First-principles data

1. Fe8Al2Si (C2/m), transition: Curie: r2SCAN disordered spins mean-field Curie temperature from disordered local moments 1779 K